Computed values

formula  symmetry  system  theory  result
Sr6SnO8  Fm-3m  -  DFT-HSE06  calculated least direct gap 4.07 eV; calculated band gap with spin-orbit coupling 3.98 eV; density 4.95 g/cm³; energy above competing phases 16 meV/atom
Mn2BeB2  Cmmm  (061) face  DFT-r2SCAN  surface energy 2.4 J/m²
YMoO3  Pnma  -  r2SCAN+U  volume 12 Å³ per atom
MgB2C2  Pnnm  (010) face  DFT-r2SCAN  surface energy 1.5 J/m²